First-principles data

BiAsSe₃, neutral selenium vacancy (next to 3 Bi) in a sheet, 45 atoms/cell | HISS+SOC | computed largest energy gap near the Fermi level 0.589 eV | computed E_gap (HOMO-LUMO) 0.589 eV
Zn6S3Se2Te (C222) | HSE06 | computed largest energy gap near the Fermi level 2.541 eV | computed E_gap (HOMO-LUMO) 2.541 eV
rhombohedral SbSeCl (R3̄m, rhombohedral), tin incorporated on the antimony sublattice, 1/8 substitution | HSE06+D3(BJ) (remark: doubtful) | computed largest energy gap near the Fermi level 0.457 eV | net spin magnetisation per cell 0.500 μ_B | largest on-site spin moment 0.143 μ_B
monoclinic Ca₆SeTe₅ (C2/m, monoclinic) | r2SCAN | computed largest energy gap near the Fermi level 1.992 eV | computed E_gap (HOMO-LUMO) 1.992 eV